Formula  Space group  Theory  ⟨d⟩ from the Ca site to its 14 NNs [Å]
CaO4  C2/c  DFT (r2SCAN)  2.687